{"formula": "Mg2Al2Se3S2", "sg": "P-3m1", "xc": "r²SCAN", "total magnetic moment per atom [μB per atom]": 0.00}
{"formula": "Cr1 Cu1 O6 Te1", "sg": "P42nm", "xc": "r²SCAN+U", "total magnetic moment per atom [μB per atom]": 0.11}
{"formula": "KClO2", "sg": "Cmcm", "xc": "r²SCAN", "total magnetic moment per atom [μB per atom]": 0.00}
{"formula": "Ag2 Al1 B1 S4", "sg": "I-4", "xc": "r²SCAN", "total magnetic moment per atom [μB per atom]": 0.00}